Simulation summary

According to PBEsol, NpSi (space group P2_1/m) ((100) in-plane biaxial strain of +1.5%) (remark: doubtful: this method may have relaxed the cell to another structure than the given one) has a longest distance from Np to its first shell of neighbours of 3.058 Å. According to PBEsol, LiScHf2O6 (space group R3) (on the lattice of LiScPb2O6) has a shear modulus (Hill average) of 75.64 GPa, a Young's modulus (Hill average) of 182.5 GPa, an elastic constant C11 of 220.6 GPa, an elastic constant C12 of 67.80 GPa and an elastic constant C13 of 48.63 GPa. According to PBE0, FeGaAl (space group I4mm) (at 2 GPa) has a volume of 12.3 Å³/atom. At the r²SCAN level, ordered Sn3.5Ge2.5C (space group Cm) shows a density of 5.855 g/cm³, a mean distance to the nearest neighbour of 2.321 Å, a lattice constant a of 13.58 Å, a lattice constant b of 4.102 Å, a lattice constant c of 12.48 Å and a β of the conventional cell of 96.40 °. According to PET-OMat-S (machine-learned potential), W5TaNi2 (space group P-4m2) has a lowest optical phonon at the zone centre (negative if imaginary) of 75.92 cm⁻¹. At the HSE06 level, Ni2CuPb (space group Fm-3m) shows an energy of formation of 0.09 eV/atom. According to BEEF-vdW, TiSn2SSe5 (space group P3m1) (remark: doubtful) has a mean electron mass of 0.33 m_e. At the r²SCAN+rVV10 level, TiIr (space group Pm-3m) (at 12 GPa) shows a density of states within about 0.2 eV of the Fermi level of 1.639 states/eV per atom. At the r²SCAN level, BaSrPb (space group P4/nmm) shows a hole mass (harmonic mean over directions) of 0.198 m_e, a shear modulus (Hill average) of 12.81 GPa, a Young's modulus (Hill average) of 32.32 GPa, an elastic constant C11 of 43.25 GPa and an elastic constant C12 of 4.30 GPa. According to HSE06, IrN2 (space group P21/c) has a calculated band gap of 1.08 eV. At the PBEsol level, LaAlSe2 (space group Cm) (at 3 GPa) shows an onset of strong absorption (10 per μm) of 1.081 eV, a reflectance at 589 nm of 48.05 %, a refractive index at 589 nm of 3.303, an extinction coefficient at 589 nm of 2.630, a refractive index at 193 nm of 1.724 and an extinction coefficient at 193 nm of 2.432. According to HSE06, YZrNO2 (space group I2_12_12_1) (at 12 GPa) has a longest distance from N to its first shell of neighbours of 2.283 Å and a change in volume of -5.637 %. At the PET-OMat-S (machine-learned potential) level, WPd3 (space group Pm-3n) (at the lattice parameters of WNi3) shows a bulk modulus of 672 GPa. According to r²SCAN-L, TePCl (space group P3m1) has a calculated smallest direct gap of 1.267 eV. At the PBEsol level, BaSrNiSbO6 (space group F-43m) (remark: doubtful: the average over energy may be far from the value at the Fermi level itself, and can even change the other way) shows a density of states within about 0.2 eV of the Fermi level of 0.179 states/eV per atom. At the LDA level, ZrTi5C4 (space group P3m1) shows a density of states within about 0.2 eV of the Fermi level of 0.315 states/eV per atom.